tetragonal Y5GeSe4 (I4/m, #87) was studied in r²SCAN, where its absorption cross section per unit volume of a small sphere in water from 400 to 700 nm equals 16 μm²/μm³ and its absorption cross section per unit volume of a small sphere in water from 700 to 1350 nm equals 25 μm²/μm³. Within r²SCAN, monoclinic Er3NiSi3 (C2/m, #12) is found to have an absorption cross section per unit volume of a small sphere in water from 400 to 700 nm of 14 μm²/μm³ and an absorption cross section per unit volume of a small sphere in water from 700 to 1350 nm of 7.1 μm²/μm³. La6Ge3N2 (I4/mmm) was studied in r²SCAN, where its absorption cross section per unit volume of a small sphere in water from 400 to 700 nm equals 13 μm²/μm³ and its absorption cross section per unit volume of a small sphere in water from 700 to 1350 nm equals 5.7 μm²/μm³. tetragonal Y2MgSb4 (P-4m2, #115) was studied in r²SCAN+rVV10, where its absorption cross section per unit volume of a small sphere in water from 400 to 700 nm equals 14 μm²/μm³ and its absorption cross section per unit volume of a small sphere in water from 700 to 1350 nm equals 8.3 μm²/μm³. Within r²SCAN, BaAgGa2Al (I-4m2) is found to have an absorption cross section per unit volume of a small sphere in water from 400 to 700 nm of 15 μm²/μm³ and an absorption cross section per unit volume of a small sphere in water from 700 to 1350 nm of 7.6 μm²/μm³. ErMo6Se8 (R-3) was studied in r²SCAN, where its absorption cross section per unit volume of a small sphere in water from 400 to 700 nm equals 7.0 μm²/μm³ and its absorption cross section per unit volume of a small sphere in water from 700 to 1350 nm equals 1.4 μm²/μm³. orthorhombic Y2PdCu3 (Pmm2, #25) was studied in r²SCAN, where its absorption cross section per unit volume of a small sphere in water from 400 to 700 nm equals 24 μm²/μm³ and its absorption cross section per unit volume of a small sphere in water from 700 to 1350 nm equals 4.1 μm²/μm³. Within r²SCAN, PaRuPt2 (P4/mmm) is found to have an absorption cross section per unit volume of a small sphere in water from 400 to 700 nm of 7.6 μm²/μm³ and an absorption cross section per unit volume of a small sphere in water from 700 to 1350 nm of 4.7 μm²/μm³. tetragonal Ca2IrPd3As4 (P-4m2, #115) was studied in r²SCAN, where its absorption cross section per unit volume of a small sphere in water from 400 to 700 nm equals 26 μm²/μm³ and its absorption cross section per unit volume of a small sphere in water from 700 to 1350 nm equals 5.5 μm²/μm³. orthorhombic LaZnAl (Ima2, #46) was studied in r²SCAN, where its absorption cross section per unit volume of a small sphere in water from 400 to 700 nm equals 13 μm²/μm³ and its absorption cross section per unit volume of a small sphere in water from 700 to 1350 nm equals 4.2 μm²/μm³. orthorhombic CsH2Te (Cmcm, #63) was studied in r²SCAN+rVV10, where its absorption cross section per unit volume of a small sphere in water from 400 to 700 nm equals 6.0 μm²/μm³ and its absorption cross section per unit volume of a small sphere in water from 700 to 1350 nm equals 11 μm²/μm³. hexagonal ScRhGa (P-62m, #189) was studied in r²SCAN, where its absorption cross section per unit volume of a small sphere in water from 400 to 700 nm equals 14 μm²/μm³ and its absorption cross section per unit volume of a small sphere in water from 700 to 1350 nm equals 6.3 μm²/μm³. orthorhombic Hf2Ga2Al (Fdd2, #43) was studied in r²SCAN, where its absorption cross section per unit volume of a small sphere in water from 400 to 700 nm equals 13 μm²/μm³ and its absorption cross section per unit volume of a small sphere in water from 700 to 1350 nm equals 5.4 μm²/μm³. Within r²SCAN+rVV10, pyrite-type Ir3Te8 (R-3, #148) is found to have an absorption cross section per unit volume of a small sphere in water from 400 to 700 nm of 7.7 μm²/μm³ and an absorption cross section per unit volume of a small sphere in water from 700 to 1350 nm of 2.9 μm²/μm³. Within r²SCAN, Sc2Pd3Au4 (C2/m) is found to have an absorption cross section per unit volume of a small sphere in water from 400 to 700 nm of 13 μm²/μm³ and an absorption cross section per unit volume of a small sphere in water from 700 to 1350 nm of 6.7 μm²/μm³. monoclinic LaCu3P2 (C2/m, #12) was studied in r²SCAN, where its absorption cross section per unit volume of a small sphere in water from 400 to 700 nm equals 12 μm²/μm³ and its absorption cross section per unit volume of a small sphere in water from 700 to 1350 nm equals 4.3 μm²/μm³.